{"compound": "Ta3Pt", "space_group": "Pm-3n", "method": "SCAN", "formation enthalpy [eV/atom]": -0.58}
{"compound": "Zn4Sb3PI4", "space_group": "Cm, #8", "method": "r2SCAN+D3(BJ)", "remark": "doubtful: it includes the strain energy of another functional's geometry", "mixing enthalpy with respect to Cmcm ZnSbI and Cmcm ZnPI [meV/atom]": 0.871}
{"compound": "Sc5Pd4Al", "system": "(101) film, about 10 Å thick ({510} on the underlying cubic axes), with Au for the outermost Pd", "method": "LDA", "electronic density of states near the Fermi level (within about 0.2 eV) [states/eV per atom]": 0.808}
{"compound": "TaSn4S6Se4", "space_group": "P3m1, #156", "system": "As dopant on a S site (AsS) (site 6 of 6), substitution level 1/18", "method": "PET-MAD-S 1.6 (machine-learned potential)", "remark": "doubtful: it includes the strain energy of another functional's geometry", "ΔE_sub [eV]": 2.08}